Calculated properties

Task: estimate the RPBE//r²SCAN+rVV10 result for the reaction O-SiHCl2* + N2O → O-SiCl2(OH)* + N2 (oxidant's insertion; following O-H* + SiHCl3 → O-SiHCl2* + HCl; the grafted Si is bonded to one O of the surface) on α-cristobalite SiO2(101) at a hydroxyl coverage of 4.9 nm⁻² (one OH per silanol Si) (A_cell = 1.63 nm²) (remark: not checked against measurements).
Answer: adsorption energy before reaction (negative if bound) 0.08 eV, reaction energy (from the separated reactants to the separated products) -3.48 eV, reaction energy (from the separated reactants to the separated products, at the best site found) -3.69 eV, reaction energy (from the separated reactants to the adsorbed products, before desorption) -3.36 eV and desorption energy of the gaseous product -0.12 eV

Task: estimate the rev-vdW-DF2//r²SCAN+rVV10 result for the etch reaction MnCl2(s) + 2 Hacnac(g) → Mn(acnac)2(g) + 2 HCl(g) (acnac = 4-iminopent-2-en-2-olate) of MnCl2 in its bulk form (space group R-3m) (remark: only r2SCAN+rVV10 has a lab check's verdict; a structure isn't fully relaxed; another spin state is close in energy).
Answer: overall reaction energy per atom removed 1.73 eV

Task: estimate the PBEsol + harmonic transition-state theory on rescaled r²SCAN geometries and vibrations result for Cl_i diffusion in HfC (space group Fm-3m, cubic) (ground state Cl on a C site with the C atom pushed out, 1 bar each of HCl and H2, dilute limit, no compound formation) (remark: not checked against measurements; a lower path may have been missed).
Answer: log10 of the permeability in atoms/(m s) (100 °C) -122.8, log10 of the permeability in atoms/(m s) (400 °C) -60.5 and log10 of the permeability in atoms/(m s) (800 °C) -31.5

Task: estimate the RPBE//r²SCAN+rVV10 result for the removal of one surface atom as H2O(g) on hydroxylated m-ZrO2(001) (7.5 bridging OH/nm²) after adsorption of 5.6 HF/nm² (1.07 nm² slab cell) (remark: not checked against measurements; a lower structure may exist; a rebuilt layer, which a real surface needn't reach; an upper bound).
Answer: removal energy (at the easiest site found, with any ligands taken from the surface) 0.13 eV

Q: What does r²SCAN+rVV10 give for the band of the torsion of CH3 bonded to Al (one mode per cell) at the reacting site after the step O-SiMe3* + Al2Me6 → O-Al2Me5* + SiMe4 (earlier: SiMe3(NMe2) binds at O-H and loses NMe2 as HNMe2) on surface-hydroxylated α-Al2O3(0001) with bridge-bonded OH at an areal density of 15.3 nm⁻² (1.4 nm² per periodic cell) (remark: such values missed their lab check in r2SCAN+rVV10; the product may have lower forms; less sure, as it couples to atoms that were held)?
A: The harmonic wavenumber is 318 cm-1 and the harmonic wavenumber with D in place of H is 271 cm-1.

Task: estimate the DFT-PBEsol result for an uncharged 180° domain wall in an SnS-type monolayer of PbGeSe2 (Ge and Se above, Pb and Se below) (started on a row with a lower metal, two walls per 6 cells) (remark: not checked against measurements; the wall may be at a saddle, and functionals differ widely).
Answer: wall energy (negative if stripes are preferred) 35.00 meV/Å and peak polar displacement between the walls as a share of the uniform layer's 1.02

Task: estimate the TASK on r²SCAN geometries result for diamond (Fd-3m) with 0.781% of the C atoms replaced by B (1.4×10²¹ cm⁻³) (periodically repeated neutral dopants, lattice constants fixed at the undoped r2SCAN values, no SOC) (remark: not checked against measurements).
Answer: shift of the valence band edge on doping (aligned at the host's cores) 0.164 eV, spectral weight kept by the valence band edge 95 %, share of the valence band edge on B 2.7 %, shift of the conduction band edge on doping (aligned at the host's cores) 0.064 eV, spectral weight kept by the conduction band edge 99 % and share of the conduction band edge on B 0.4 %

Task: estimate the PBEsol on r²SCAN+rVV10 geometries result for a polar o-phase (Pca21) Hf0.5Zr0.5O2 (001) film with 6 layers of metal ions and vacuum on both sides (polar along c, Hf and Zr alternating plane by plane, 1×2 supercell, 2 OH⁻ added to the positive end and 2 H⁺ added to the negative end of the polarization, 2 Lu replacing Hf and 1 missing O per 53 Å² cell, dopants placed in the outermost cation layer at the positive end) (remark: not checked against measurements; includes a lasting rearrangement of the host).
Answer: solution energy (taking up bixbyite Lu2O3 and giving off monoclinic HfO2) -0.093 eV per Lu